Computed values

With r²SCAN+rVV10, we obtain for the reaction S-S + CH3OH → S-OCH3 + H-S of one molecule with one S-S bond in GeS<sub>2</sub> in non-crystalline form (at one 2.06 Å bond picked for a low transition state, with the attacked S bonded to 1 S and 1 Ge, and the leaving S to 1 S and 1 Ge at an angle of 93° to the bond, with the molecule beside it, before it reacts) (remark: a learned potential made the glass) a partial charge of the attacked sulfur from Bader analysis of -0.29 e, a Bader charge on the leaving S atom of -0.33 e, a net Bader charge on the reacting molecule's O of -1.18 e and an AIM charge on the hydrogen atom being transferred of 0.60 e.